## Zr2La2O5Te2 (space group I4/mmm), (1 0 1) face, 4.1 Å thick film
hybrid DFT (HSE06) results
CBM depth below vacuum: 3.0 eV

## Al2Np (space group Fd-3m), Ta incorporated on the Np sublattice (TaNp), 1 in every 8 substituted
PBEsol+SOC results
average DOS within approximately ±0.4 eV of the Fermi level: 1.619 states/eV per atom
total magnetization of the cell: 24.92 μB
largest local spin magnetic moment μ_spin: 3.297 μB
largest single-atom μ_orb (magnitude): 2.796 μB

## GaIn3PAs3 (space group P3m1), (11-20) face, 10.5 Å thick film
DFT (r2SCAN) results
E_vac − E_VBM: 5.3 eV

## ZrMgSb (space group I4/mmm)
hybrid DFT (HSE06) results
calculated band gap E_g: 0.0 eV

## GaPt3O8 (space group R-3m), Ge incorporated on the Ga sublattice (GeGa), 1 in every 4 substituted
r2SCAN+rVV10 results
average DOS within approximately ±0.4 eV of the Fermi level: 0.555 states/eV per atom

## Ta5NbMo6 (space group Immm), neutral Nb-on-Ta antisite (site 2 of 3), 24-atom cell
DFT (r2SCAN) results
average DOS within approximately ±0.4 eV of the Fermi level: 0.731 states/eV per atom

## GaNb4C2P (space group P-6m2), (11-20) face, 6.4 Å thick film
optB88-vdW results
average DOS within approximately ±0.2 eV of the Fermi level: 0.681 states/eV per atom

## GaCuPt2 (space group I4/mmm), neutral vacancy on the Ga sublattice (VGa), 32-atom simulation cell, with respect to the elemental phases
PET-MAD-S 1.6 (machine-learned potential) results
E_f: 2.7 eV

## VNi2P3 (space group Pmc21), (0 1 0) face, 8.6 Å thick film
DFT (r2SCAN) results
mean nearest-neighbor separation: 2.275 Å
distance between the top and bottom atomic planes of the slab: 7.866 Å
minimum nearest-neighbour distance: 2.223 Å

## cubic HgTe (space group F-43m), Mn incorporated on the Hg sublattice (MnHg), 1 in every 16 substituted
PBEsol+DMFT results
largest lasting magnetic moment of any d shell in the paramagnetic regime: 4.794 μB
maximum equal-time d-shell moment: 4.817 μB

## Ta2CuO6 (space group P-1), (1 0 0) face, 3.6 Å thick film
LDA+U results
remark: not the ground state; doubtful: it includes the strain energy of another functional's geometry
E_surf: 0.9 J/m²

## Al2Cu5 (space group R-3m), (10-11) face, 11.5 Å thick film
r2SCAN+rVV10 results
remark: doubtful: it includes the strain energy of another functional's geometry
E_surf: 1.5 J/m²

## CuBaO2 (space group P4/mmm)
DFT (PBEsol) results
calculated band gap E_g: 0.0 eV

## GdZnPO (space group R-3m), (11-20) surface, 7.8 Å film
DFT (PBEsol) results
E_surf: 1.0 J/m²

## In2Ag2GeO6 (space group C2/m)
mBEEF results
m_h* (harmonic average over directions): 1.794 m_e

## CaPd4Ga6 (space group P-6m2), Au substituting for Pd (9-fold site), 1 in 12
r2SCAN+rVV10 results
ΔE_sub: 0.7 eV

## C15 V2Ta, Au incorporated on the vanadium sublattice (Au_V), 1 in every 16 substituted
OFR2 results
remark: doubtful: it includes the strain energy of another functional's geometry
ΔE_sub: -1.0 eV

## ZnBeSe2 (space group P-4m2), neutral vacancy on the Zn sublattice (VZn), 32-atom simulation cell, with respect to the elemental phases
r2SCAN+D3(BJ) results
E_f: 3.6 eV

## Ge3C5 (space group Cm)
DFT-LDA results
atomic volume: 10 A^3/atom

## Ba3CaRh2O9 (space group P-3m1)
DFT (PBEsol) results
unit-cell parameter a: 5.758 Å
lattice parameter c: 7.106 Å

## Rh6Ta7 (space group R-3m), (10-11) face, 4.4 Å thick film
hybrid DFT (HSE06) results
average DOS within approximately ±0.2 eV of the Fermi level: 0.721 states/eV per atom

## La2MgGeO6 (space group R-3), neutral vacancy on the O sublattice (VO), 30-site supercell
B3LYP results
calculated maximum gap around the Fermi energy: 3.552 eV
calculated gap between the highest occupied and lowest unoccupied levels: 3.552 eV

## RuLa3 (space group Pnma)
DFT (PBEsol) results
average DOS within approximately ±0.4 eV of the Fermi level: 1.138 states/eV per atom

## Al2S3 (space group R-3), Ge incorporated on the Al sublattice (GeAl) (site 2 of 3), 1 in every 16 substituted
DFT-LDA results
calculated gap between the highest occupied and lowest unoccupied levels: 0.000 eV